Simulation summary

Within rev-vdW-DF2, the reaction IrO(Cp)* → Ir(Cp)* + O* on Ir(100) (remark: this method puts whole depositions too far uphill; an adsorbate's ring lies on the surface, and has nearly left its metal) is found to have a reaction energy with each species adsorbed separately of -0.26 eV.
Within RPBE//rev-vdW-DF2, fluorine-assisted abstraction SiH4* + F* → SiH3* + HF* on Ru(0001) precovered with 11.8 F per nm² (surface cell area 1.02 nm²) (remark: not checked against measurements; an adsorbed state may be short-lived) is found to have a reaction energy with each species adsorbed separately of -1.24 eV.
The reaction O-Co(EtCp)* + H2O → O-Co(OH)* + EtCpH (co-reactant's ligand exchange; following O-H* + Co(EtCp)2 → O-Co(EtCp)* + EtCpH; the grafted Co is bonded to one O and one OH of the surface) on α-cristobalite SiO2(101) with 4.9 single silanols per nm² (1.63 nm² cell) was studied in r²SCAN+rVV10 (remark: not checked against measurements), where its reaction energy from separated reactants to separated products equals 0.76 eV, its energy change from separated reactants to products still adsorbed on the surface equals -0.45 eV and its product desorption energy equals 1.21 eV.
Within optB88-vdW//rev-vdW-DF2, scission of surface-bound Rh(CH2CHCH2)(CO)2 into surface-bound Rh(CO)2 and CH2CHCH2 on Rh(100) (remark: this method puts whole depositions too far uphill) is found to have a reaction energy with each species adsorbed separately of -0.44 eV.